Calculated properties

Within r2SCAN with a full core hole, a random O atom in amorphous InGaZnO4 cooled from the melt at 3 K/ps (pristine) (remark: such values missed their lab check; a learned potential made the glass) is found to have a highest O K-edge XAS centroid among 64 sites (528–548 eV window, 1 eV broadening, aligned to the experimental peak of ZnO) of 539.15 eV, a 1σ width of the distribution of O K-edge spectral centroids over 64 absorbing sites of 0.27 eV, a spectral centroid Ec of the O K-edge absorption over 528–548 eV at 1 eV broadening, calibrated using the measured ZnO peak and averaged over the 8 sites with 2 Ga + 1 Zn coordination of 538.78 eV, a spectral centroid Ec of the O K-edge absorption over 528–548 eV at 1 eV broadening, calibrated using the measured ZnO peak and averaged over the 3 sites with 1 Ga + 3 Zn coordination of 538.44 eV and a spectral centroid Ec of the O K-edge absorption over 528–548 eV at 1 eV broadening, calibrated using the measured ZnO peak and averaged over the 5 sites with 2 In + 1 Ga coordination of 538.46 eV.